Calculations on a neutral V(S) center (4-fold site) in CdSn2S3 (space group Imm2) (calculated in a cell of 30 atoms) with rVV10 yield a near-Fermi-level density of states (DOS, window half-width ≈ 0.4 eV) of 0.045 states/eV per atom.

With r2SCAN, we obtain for a thin film exposing the (001) face of Sc5Si2Te2 (film thickness ~11 Å, plane indexed on the ordered lattice) a computed band-gap energy of 0.00 eV.